DFT results

BInIr<sub>2</sub>Ni (P4/mmm)
functional: r²SCAN
formation enthalpy: -0.20 eV/atom

C<sub>10</sub>H<sub>8</sub>Cl<sub>3</sub>NOS (P-1)
functional: r²SCAN+rVV10
formation enthalpy: -0.14 eV/atom